DFT results

Mg2Pt3Ge [P63/mmc]
functional: r2SCAN
platinum electric field gradient (V_zz): -18.1 ×10²¹ V/m²
EFG asymmetry parameter η at the Pt site: 0.94

chalcopyrite-type zinc tin antimonide, native antimony interstitial (Sb_i)
functional: HSE06
donor level (+/0) above E_v: 0.08 eV
donor level (+/0) below E_c: 0.50 eV
acceptor level (0/-) above E_v: 0.56 eV
acceptor level (0/-) below E_c: 0.02 eV

beta-gallium(II) selenide [P63/mmc]
functional: HSE06 + SOC
thermopower S (undoped, T = 900 K): -133 uV/K

V2Co3Pt4 [C2/m]
functional: r2SCAN
vanadium electric field gradient (V_zz): 1.74 ×10²¹ V/m²
EFG asymmetry parameter η at the V site: 0.10
absolute value of the nuclear quadrupole coupling constant of vanadium: 2.19 MHz
highest NQR transition frequency for V: 0.468 MHz

SrAuSn3 [Cmmm], 197Au Mössbauer spectroscopy
functional: r2SCAN
Au Mössbauer ΔE_Q: -0.86 mm/s
gold electric field gradient (V_zz): -8.07 ×10²¹ V/m²
EFG asymmetry parameter η at the Au site: 0.22

15R-zinc(II) sulfide, mobile electrons
functional: HSE06 + SOC
thermopower at 600 K for a doping level of 1e+19 cm⁻³: -192 uV/K

Sb4SiTe7 [P-3m1]
functional: HSE06 + SOC
electrical conductivity per relaxation time σ/τ of the undoped material at 900 K: 2.6 ×10¹⁸ per Ω m s

Ba2OTe [P4/nmm], tellurium antisite on the oxygen site (Te_O), growth conditions giving the lowest defect formation energy
functional: r²SCAN+rVV10 with HSE06 band edges
remark: further charges may be stable
formation energy at the VBM for charge state 0: 3.58 eV